Computed values

With r²SCAN, we obtain for LaTlSTe (space group R3m) an ε$_{s}$ of 19.

With r²SCAN, we obtain for BaBrIO$_{4}$ (space group Aea2) an ε$_{s}$ of 7.

With r²SCAN+D4, we obtain for Ag$_{2}$La$_{3}$LiO$_{6}$ (space group C2/m) an ε$_{s}$ of 12.

Calculations on CdN$_{6}$ (space group C2) (under 10 GPa pressure) with r²SCAN yield an ε$_{s}$ of 21.